{"formula": "VMnCo2", "sg": "Fm-3m", "xc": "PBEsol+DMFT", "largest local d moment surviving at long times in the paramagnet [Bohr magnetons]": 3.402, "largest instantaneous d-shell magnetic moment [Bohr magnetons]": 3.589}
{"formula": "HfTiPd2Ge4", "sg": "#99", "xc": "PBEsol+DMFT", "largest local d moment surviving at long times in the paramagnet [Bohr magnetons]": 0.160, "largest instantaneous d-shell magnetic moment [Bohr magnetons]": 1.630, "quasiparticle mass enhancement factor m*/m_b": 1.079}
{"formula": "VPt3", "sg": "Pm-3m", "case": "Ta substituting for Pt, 1 in 24", "xc": "PBEsol+DMFT", "largest local d moment surviving at long times in the paramagnet [Bohr magnetons]": 1.612, "largest instantaneous d-shell magnetic moment [Bohr magnetons]": 2.343}
{"formula": "CoAgCu2 (11-20)", "sg": "#160", "case": "film thickness 3.9 Å", "xc": "PBEsol+DMFT", "largest local d moment surviving at long times in the paramagnet [Bohr magnetons]": 1.688, "largest instantaneous d-shell magnetic moment [Bohr magnetons]": 1.875, "quasiparticle mass enhancement factor m*/m_b": 6.056}
{"formula": "ZrMn6AlSn5", "sg": "#187", "case": "In replacing Sn (site 3 of 4), 1 in every 15 substituted", "xc": "PBEsol+DMFT", "largest local d moment surviving at long times in the paramagnet [Bohr magnetons]": 2.257, "largest instantaneous d-shell magnetic moment [Bohr magnetons]": 2.824}
{"formula": "PdGaO2", "sg": "#194", "case": "neutral H interstitial, 32-site supercell", "xc": "PBEsol+DMFT", "largest local d moment surviving at long times in the paramagnet [Bohr magnetons]": 0.151, "largest instantaneous d-shell magnetic moment [Bohr magnetons]": 0.920}
{"formula": "RhCo2", "sg": "#129", "xc": "PBEsol+DMFT", "largest local d moment surviving at long times in the paramagnet [Bohr magnetons]": 0.903, "largest instantaneous d-shell magnetic moment [Bohr magnetons]": 1.659, "quasiparticle mass enhancement factor m*/m_b": 2.301}
{"formula": "TaCoNi2", "case": "thin (100)-oriented layer, ~7 Å thick", "xc": "PBEsol+DMFT", "largest local d moment surviving at long times in the paramagnet [Bohr magnetons]": 0.318, "largest instantaneous d-shell magnetic moment [Bohr magnetons]": 1.466, "quasiparticle mass enhancement factor m*/m_b": 1.489}
{"formula": "Ti2Co4Al3", "sg": "#164", "case": "neutral vacancy on the Co sublattice (14-fold site), 36-site supercell", "xc": "PBEsol+DMFT", "largest local d moment surviving at long times in the paramagnet [Bohr magnetons]": 0.375, "largest instantaneous d-shell magnetic moment [Bohr magnetons]": 1.601}
{"formula": "Nb2WCN2", "sg": "#187", "case": "P replacing N, 1 in every 8 substituted", "xc": "PBEsol+DMFT", "largest local d moment surviving at long times in the paramagnet [Bohr magnetons]": 0.100, "largest instantaneous d-shell magnetic moment [Bohr magnetons]": 1.641}
{"formula": "gold", "sg": "#225", "case": "Mo substitutional, 1 in every 27 substituted", "xc": "PBEsol+DMFT", "largest local d moment surviving at long times in the paramagnet [Bohr magnetons]": 2.875, "largest instantaneous d-shell magnetic moment [Bohr magnetons]": 3.235}
{"formula": "Ni8Te (001)", "sg": "#139", "case": "film thickness 7.2 Å", "xc": "PBEsol+DMFT", "largest local d moment surviving at long times in the paramagnet [Bohr magnetons]": 0.509, "largest instantaneous d-shell magnetic moment [Bohr magnetons]": 1.026, "quasiparticle mass enhancement factor m*/m_b": 2.713}
{"formula": "Rh4Co5 (110)", "sg": "#139", "case": "film thickness 10.8 Å", "xc": "PBEsol+DMFT", "largest local d moment surviving at long times in the paramagnet [Bohr magnetons]": 1.310, "largest instantaneous d-shell magnetic moment [Bohr magnetons]": 1.815, "quasiparticle mass enhancement factor m*/m_b": 2.306}
{"formula": "V2AuS4", "sg": "#44", "xc": "PBEsol+DMFT", "largest local d moment surviving at long times in the paramagnet [Bohr magnetons]": 0.480, "largest instantaneous d-shell magnetic moment [Bohr magnetons]": 1.849, "quasiparticle mass enhancement factor m*/m_b": 1.539}
{"formula": "Mn2IrGa", "sg": "#123", "case": "Ge replacing Ga, 1 in every 8 substituted", "xc": "PBEsol+DMFT", "remark": "not the ground state", "largest local d moment surviving at long times in the paramagnet [Bohr magnetons]": 2.934, "largest instantaneous d-shell magnetic moment [Bohr magnetons]": 3.239}
{"formula": "NiSiP2", "sg": "#115", "case": "neutral vacancy on the Si sublattice, 32-site supercell", "xc": "PBEsol+DMFT", "largest local d moment surviving at long times in the paramagnet [Bohr magnetons]": 0.188, "largest instantaneous d-shell magnetic moment [Bohr magnetons]": 1.028}